Task: estimate the DFT (r2SCAN) result for fcc Cu(110) capped with a thin melt-quenched SiC layer (44 atoms/nm² layer, averaged over 2 samples, 108 Å² surface cell) (remark: a learned potential made the layer).
Answer: mean Cu-C bond length between added atoms and the substrate 2.23 Å and mean Cu-Si bond length between added atoms and the substrate 2.49 Å